Simulation summary

formula	case	method	remark	log₁₀ of the equilibrium fractional surface coverage of the undissociated molecule at 250 °C, reactions excluded
amorphous SiO2 with 4.1 OH per nm²	trichloro(cyclopentadienyl)hafnium adsorbed on a full inhibitor layer of acetic acid (bound by AcOH + OH* → C2H3O2* + H2O; 3.4 per nm²), 1.45 nm² cell, gas at 10 Pa	transition-state theory on optB88-vdW//r2SCAN+rVV10	not checked against measurements; one patch of a glass that a learned potential made; the slab has a lower form; with estimated vibrations	-5.8